intermetallic Ca6La3Os [P21/m, No. 11]
functional: DFT-r2SCAN
crystal density: 3.44 g/cm³
cohesive energy E_c: 3.28 eV per atom
density of states at the Fermi level: 1.00 per eV per atom

thallium gold chloride (TlAuCl2) [Pa-3, No. 205]
functional: DFT-r2SCAN
crystal density: 6.35 g/cm³
cohesive energy E_c: 2.79 eV per atom

intermetallic K2NaBi [Fm-3m, No. 225]
functional: r2SCAN+rVV10
crystal density: 3.48 g/cm³
cohesive energy E_c: 1.78 eV per atom

cesium sodium palladium phosphide (Cs7NaPdP) [Cmcm, No. 63]
functional: DFT-r2SCAN
crystal density: 2.10 g/cm³
decomposition energy ΔE_d (compound minus competing phases): 37 meV per atom
cohesive energy E_c: 1.48 eV per atom

Ruddlesden-Popper Sr2HfO4 [I4/mmm, No. 139]
functional: DFT-PBE
crystal density: 6.36 g/cm³
decomposition energy ΔE_d (compound minus competing phases): 23 meV per atom
cohesive energy E_c: 6.29 eV per atom

sodium titanium sulfide (Na4TiS4) [I-42m, No. 121]
functional: r2SCAN+rVV10
crystal density: 1.86 g/cm³
decomposition energy ΔE_d (compound minus competing phases): 71 meV per atom
cohesive energy E_c: 3.80 eV per atom

BaNi2(PO4)2 [R-3, No. 148]
functional: r2SCAN+U
crystal density: 4.73 g/cm³
decomposition energy ΔE_d (compound minus competing phases): -53 meV per atom

P5N5Cl10 [P1, No. 1]
functional: r2SCAN+D4
crystal density: 1.99 g/cm³
decomposition energy ΔE_d (compound minus competing phases): 53 meV per atom
measured: P5N5Cl10 (Pnma): density 1.98 g/cm³ (cyclic trimer)

rubidium palladium sulfide (Rb2Pd3S4) [Fmmm, No. 69]
functional: DFT-PBE
crystal density: 4.38 g/cm³
decomposition energy ΔE_d (compound minus competing phases): -84 meV per atom
cohesive energy E_c: 3.52 eV per atom

ThCN [C2/c, No. 15]
functional: DFT-r2SCAN
crystal density: 8.40 g/cm³
decomposition energy ΔE_d (compound minus competing phases): 30 meV per atom
cohesive energy E_c: 7.26 eV per atom

magnesium copper arsenide (MgCuAs) [R3, No. 146]
functional: DFT-r2SCAN
crystal density: 4.80 g/cm³
decomposition energy ΔE_d (compound minus competing phases): 105 meV per atom
cohesive energy E_c: 3.17 eV per atom

VIrP [Pnma]
functional: DFT-r2SCAN
crystal density: 11.23 g/cm³
cohesive energy E_c: 5.87 eV per atom